First-principles data

1. amorphous In-Ga-Zn-O (In:Ga:Zn = 3:1:1), O atom (neighbours Ga at 1.91 Å (which has 3 O), Zn at 1.95 Å (4 O), In at 2.16 Å (6 O); 2.86 Å from the defect) at an O vacancy with one H 2.2 Å away (charge 0; as H on metal; the missing O was bonded to 2 In and 1 Ga; the metals nearest to the vacant site are In at 1.7 Å, Ga at 1.9 Å, In at 2.9 Å, Zn at 3.2 Å and In at 3.4 Å): DFT (r2SCAN) (remark: a learned potential made the glass; it may ionize in a larger cell; this form is never the stable one in HSE06) local s spin magnetization inside the PAW sphere 0.011 electrons, p-projected spin density integrated over the atomic PAW sphere 0.075 electrons
2. amorphous Ga-Zn oxide (Ga:Zn = 1:2), Ga atom (neighbours O at 1.87, 1.89 and 1.90 Å; nearest metal Zn at 2.77 Å; 1.71 Å from the defect) with the most spin in its sphere at an O vacancy holding one H (charge 0; as H on metal; the missing O was bonded to 2 Ga and 1 Zn; nearest metals Ga at 1.7 Å, Ga at 2.0 Å, Zn at 2.1 Å, Zn at 2.5 Å and Zn at 3.4 Å): DFT (r2SCAN) (remark: a learned potential made the glass; this form is never the stable one in HSE06) local s spin magnetization inside the PAW sphere 0.108 electrons, p-projected spin density integrated over the atomic PAW sphere 0.098 electrons, d-orbital spin population in the atom's PAW sphere 0.006 electrons